Calculated properties

MACE-MPA-0 (machine-learned potential) run on Y4Hf3Zr3O18 (Cm, no. 8) finished: lowest Γ-point phonon frequency excluding acoustic modes (imaginary reported as negative) = -174.4 cm-1
r²SCAN run on NiPd2Fe (P4/mmm, no. 123) finished: lowest Γ-point phonon frequency excluding acoustic modes (imaginary reported as negative) = 131.9 cm-1
PBEsol0 run on rhombohedral Lu6MoO12 finished: lowest Γ-point phonon frequency excluding acoustic modes (imaginary reported as negative) = 82.52 cm-1
MACE-MPA-0 (machine-learned potential) run on HgCdZn5O7 (R3m, no. 160) finished: lowest Γ-point phonon frequency excluding acoustic modes (imaginary reported as negative) = 13.86 cm-1
HSE06 run on IrPd5Si3 (I-4m2, no. 119) finished: lowest Γ-point phonon frequency excluding acoustic modes (imaginary reported as negative) = 78.86 cm-1
HSE06 run on Ti2PtAl3 (R-3m, no. 166) finished: lowest Γ-point phonon frequency excluding acoustic modes (imaginary reported as negative) = 86.37 cm-1
PET-MAD-S 1.6 (machine-learned potential) run on Cu2ZnSiS2Te2 (C2, no. 5) finished: lowest Γ-point phonon frequency excluding acoustic modes (imaginary reported as negative) = 71.48 cm-1
PET-OMAD-S (machine-learned potential) run on WHf4C5 (R3m) finished: lowest Γ-point phonon frequency excluding acoustic modes (imaginary reported as negative) = 48.65 cm-1
SevenNet-l3i5+D3(BJ) (machine-learned potential) run on AgSe2O5 (C2/c, no. 15) finished: lowest Γ-point phonon frequency excluding acoustic modes (imaginary reported as negative) = 55.48 cm-1
BEEF-vdW run on KBe4As3 (P4/mmm, no. 123) finished: lowest Γ-point phonon frequency excluding acoustic modes (imaginary reported as negative) = 64.15 cm-1
GGA-PBEsol run on Hf3TiPd12 (P-3m1) finished: lowest Γ-point phonon frequency excluding acoustic modes (imaginary reported as negative) = 71.49 cm-1
SevenNet-0 (machine-learned potential) run on LiCuHgSnTe4 (I-4, no. 82) finished: lowest Γ-point phonon frequency excluding acoustic modes (imaginary reported as negative) = 32.49 cm-1
PET-OMat-S (machine-learned potential) run on FePtNi3 (Imm2, no. 44) finished: lowest Γ-point phonon frequency excluding acoustic modes (imaginary reported as negative) = 97.23 cm-1
HSE06 run on FePt3Cd2 (P4/mmm, no. 123) finished: lowest Γ-point phonon frequency excluding acoustic modes (imaginary reported as negative) = 52.71 cm-1
PET-OMat-S (machine-learned potential) run on TaV5O12 (C2/m, no. 12) finished: lowest Γ-point phonon frequency excluding acoustic modes (imaginary reported as negative) = 41.15 cm-1
SevenNet-0 (machine-learned potential) run on HfZr3Sn2As2 (P3m1) finished: lowest Γ-point phonon frequency excluding acoustic modes (imaginary reported as negative) = 52.87 cm-1